Computed values

Formula; Case; Theory; Remark; Result
W(110) at zero adsorbate coverage; etch step HBr(g) → Br (on 3 W) + H (on 3 W) (HBr breaking its H-Br bond), 1.13 nm² slab cell; r2SCAN+rVV10; not checked against measurements; "adsorption energy before reaction (negative if bound) -0.52 eV; reaction energy relative to the separated reactants -3.29 eV"
reaction Al(acac)(CH3)* → Al(CH3)* + acac* on Ni(111); acac: acetylacetonate; harmonic transition-state theory on r2SCAN+rVV10//rev-vdW-DF2; the same calculation in rev-vdW-DF2 missed its lab check on barriers; "log10(kf/s⁻¹) at 200 °C 3.5; log10(kf/s⁻¹) at 300 °C 5.2; log10(kf/s⁻¹) at 400 °C 6.4; log10 of the site-normalized backward rate constant in s⁻¹ at unit coverages, 300 °C 11.6"
non-crystalline InGaZnO₄; "O atom (bonded to 1 In, 2 Ga and 1 Zn; to 1 In, 1 Ga and 1 Zn without the defect; 2.81 Å from the defect) at interstitial H (charge -1; as a hydroxyl; nearest metals Zn at 2.3 Å, Ga at 2.3 Å, Ga at 2.5 Å, Ga at 2.6 Å and Zn at 2.9 Å)"; r2SCAN; "not checked against measurements; a learned potential made the glass; it may ionize in a larger cell; metals trap two of the electrons, and in HSE06 such forms are almost never as stable as charge +1; without the cell's charged background, about 0.2 eV higher per unit of positive charge; with the core hole its sign may differ"; "O 1s XPS binding energy shift (initial-state approximation) referenced to the mean of all O sites in the defect-free film -0.11 eV; defect-induced initial-state shift in the O 1s binding energy of the same atom -0.11 eV"
zinc-blende silicon carbide; silver dopant on a carbon site, net charge +3 e; r2SCAN; -; isotropic on-site force constant of Ag 13.3 eV/Å²